crystal, symmetry, theory, bulk modulus [GPa]
cubic SnAlNb6, "Pm-3, #200", r2SCAN meta-GGA, 166